Simulation summary

1. β-Nb2C [P-31m], (20-21) surface: r²SCAN workfunction 3.35 eV
2. Ir9MnMo2 [R-3m, No. 166], (10-11) surface: r2SCAN+rVV10 workfunction 5.19 eV